DFT results

the reactant adduct of the vapor-phase abstraction step ZrCl₄ + CH₃ → ZrCl₃ + CH₃Cl (spin doublet) was studied in PBE0-D3(BJ)//ωB97X-D3(BJ) (remark: not checked against measurements), where its enthalpy at 298 K relative to the separated reactants equals -17.9 kJ/mol.